DFT results

Calculations on one Kr atom in amorphous-phase MgAl2O4 (at rest in the lowest-energy site of one cell, centered 2.56 Å from the nearest atom of the pristine glass, shortest contact Kr–O 2.85 Å) with r2SCAN+rVV10 (remark: a learned potential made the glass) yield a QTAIM charge of Kr of -0.03 e, a displacement of the most displaced atom of the amorphous host of 0.33 angstrom and an E_strain (glass) of 0.30 eV.